Calculated properties

crystal & case & theory & remark & result \\
\hline
clean (100)-oriented TiN surface & bis(1-dimethylamino-2-propoxo)copper adsorbed on a full inhibitor layer of aniline (bound by aniline → C6H6N* + ½ H2; 4.5 per nm²), 1.78 nm² surface unit cell & transition-state theory on r²SCAN+rVV10 & not checked against measurements; its electronic state is in doubt; with estimated vibrations & lg(k$_{des}$/s⁻¹), molecular desorption, T = 150 °C 11.6 \\
clean Cu(111) & (1-ethyl-1,4-cyclohexadiene)(ethylbenzene)ruthenium adsorbed on a full inhibitor layer of aniline (bound by aniline → C6H6N* + ½ H2; 5.4 per nm²), 1.48 nm² surface unit cell & transition-state theory on optB88-vdW//r²SCAN+rVV10 & not checked against measurements; with estimated vibrations & lg(k$_{des}$/s⁻¹), molecular desorption, T = 150 °C 9.4; lg(k$_{des}$/s⁻¹), molecular desorption, T = 250 °C 11.3; lg(k$_{des}$/s⁻¹), molecular desorption, T = 350 °C 12.5 \\
clean W(110) & ZrCl4 adsorbed on a full inhibitor layer of butanethiol (bound by BuSH → C4H9S* + ½ H2; 6.1 per nm²), 1.48 nm² surface unit cell & transition-state theory on optB88-vdW//r²SCAN+rVV10 & not checked against measurements; with estimated vibrations & lg(k$_{des}$/s⁻¹), molecular desorption, T = 150 °C 11.7; lg(k$_{des}$/s⁻¹), molecular desorption, T = 250 °C 12.6 \\
non-crystalline HfO$_2$ with 6.7 surface OH groups per square nanometer & tetrakis(dimethylamido)hafnium adsorbed on a full inhibitor layer of benzoic acid (bound by PhCOOH + OH* → C7H5O2* + H2O; 5.0 per nm²), less one molecule per cell,, 1.19 nm² surface unit cell & transition-state theory on rev-vdW-DF2//r²SCAN+rVV10 & not checked against measurements; one patch of a glass that a learned potential made; with estimated vibrations & lg(k$_{des}$/s⁻¹), molecular desorption, T = 150 °C 12.7 \\
clean Ru(0001) & (tert-butylimido)tris(dimethylamido)tantalum adsorbed on a full inhibitor layer of butanethiol (bound by BuSH → C4H9S* + ½ H2; 5.7 per nm²), 1.57 nm² surface unit cell & transition-state theory on optB88-vdW//r²SCAN+rVV10 & not checked against measurements; with estimated vibrations & lg(k$_{des}$/s⁻¹), molecular desorption, T = 150 °C 9.4; lg(k$_{des}$/s⁻¹), molecular desorption, T = 250 °C 11.4; lg(k$_{des}$/s⁻¹), molecular desorption, T = 350 °C 12.8 \\
α-cristobalite SiO2(101) with 4.9 Si-H per nm² & tetrakis(ethylmethylamido)hafnium adsorbed, 1.63 nm² cell & transition-state theory on ωB97M-V//r²SCAN+rVV10 & not checked against measurements & lg(k$_{des}$/s⁻¹), molecular desorption, T = 150 °C 10.6; lg(k$_{des}$/s⁻¹), molecular desorption, T = 250 °C 12.2 \\
(0001) surface of wurtzite CoO bearing 5.7 bridging OH groups per square nanometre, representing cobalt native oxide & tetrakis(dimethylamido)hafnium adsorbed on a full inhibitor layer of bis(dimethylamino)dimethylsilane (bound by SiMe2(NMe2)2 + H* → SiC4H12N* + C2H7N; 2.8 per nm²), 1.40 nm² surface unit cell & transition-state theory on HSE06-D3(BJ)//r²SCAN+rVV10 & not checked against measurements; with estimated vibrations & lg(k$_{des}$/s⁻¹), molecular desorption, T = 150 °C 12.5 \\
β-Si3N4(0001) with 6.0 OH and 6.0 NH per nm², carrying the product of O-H* + Ru(acac)2(CO)2 → O-Ru(acac)(CO)2* + Hacac & H2 adsorbed, 1.50 nm² surface unit cell & transition-state theory on rev-vdW-DF2//r²SCAN+rVV10 & not checked against measurements; the precursor's own reaction is doubtful; the slab has a lower form & lg(k$_{des}$/s⁻¹), molecular desorption, T = 150 °C 12.9 \\
bare Mo(110) & H2 adsorbed on a full inhibitor layer of HCOOH (bound by HCOOH → CHO2* + ½ H2; 7.2 per nm²), 1.54 nm² cell & transition-state theory on optB88-vdW//r²SCAN+rVV10 & r2SCAN+rVV10 missed its lab check on layers' densities and losses & lg(k$_{des}$/s⁻¹), molecular desorption, T = 150 °C 12.7; lg(k$_{des}$/s⁻¹), molecular desorption, T = 250 °C 12.8; lg(k$_{des}$/s⁻¹), molecular desorption, T = 350 °C 12.8; lg(k$_{des}$/s⁻¹), molecular desorption, T = 450 °C 12.9 \\
H-terminated Si(110) (one H per top-layer Si atom) & Ge2H6 adsorbed, 1.25 nm² surface unit cell & transition-state theory on optB88-vdW//r²SCAN+rVV10 & not checked against measurements & lg(k$_{des}$/s⁻¹), molecular desorption, T = 150 °C 12.4; lg(k$_{des}$/s⁻¹), molecular desorption, T = 250 °C 13.0 \\
Cu2O(100) with 5.6 bridging OH per nm² (a model of copper's native oxide), carrying the product of O-H* + Ru(EtCp)(dmpd) → O-Ru(EtCp)* + Hdmpd & H2 adsorbed, 1.43 nm² surface unit cell & transition-state theory on r²SCAN+rVV10 & not checked against measurements; the precursor's own reaction is doubtful & lg(k$_{des}$/s⁻¹), molecular desorption, T = 350 °C 13.0; lg(k$_{des}$/s⁻¹), molecular desorption, T = 450 °C 13.0 \\
amorphous Al2O3 with 7.2 OH per nm² & MoO2Cl2 adsorbed on a full inhibitor layer of pinacolborane (bound by HBpin + H* → BC6H12O2* + H2; 2.7 per nm²), 1.11 nm² cell & transition-state theory on rev-vdW-DF2//r²SCAN+rVV10 & not checked against measurements; one patch of a glass that a learned potential made; the slab has a lower form; with estimated vibrations & lg(k$_{des}$/s⁻¹), molecular desorption, T = 250 °C 13.0 \\